Computed values

hybrid DFT (HSE06) predicts that the (Ca_Zr–Cl_O) defect complex in monoclinic zirconia (space group P21/c) (charge 0, spin 1/2, on the O site with 3 Zr at a mean 2.09 Å, about C1 symmetry, nucleus: Cl with 3 O at 2.43 to 2.68 Å, 3 Zr at 2.48 to 2.87 Å and 1 Ca at 2.59 Å, part of the defect, 2.43 Å from the atom with the most spin) (remark: this charge is never the stable one) has a quadrupole coupling eQVzz/h of ³⁵Cl of 14.6 MHz, a field-gradient asymmetry η of 0.62, a net spin on the atom (in its Voronoi cell) of 0.131 electrons, a net s spin on the atom (in its PAW sphere) of 0.008 electrons, a net p spin on the atom (in its PAW sphere) of 0.108 electrons and a net d spin on the atom (in its PAW sphere) of 0.002 electrons.
DD-PBE0 on HSE06 geometries predicts that the (B_Si–Cl_C) defect complex in 4H-silicon carbide (space group P63mc) (4H polytype, charge -1, spin 1/2, on the hexagonal site of C and the quasi-cubic site of Si, about C1 symmetry, nucleus: Cl with 2 Si at 2.14 to 2.44 Å and 1 B at 2.31 Å, part of the defect, 2.44 Å from the atom with the most spin) has a quadrupole coupling eQVzz/h of ³⁵Cl of -21.3 MHz and a net spin on the atom (in its Voronoi cell) of 0.019 electrons.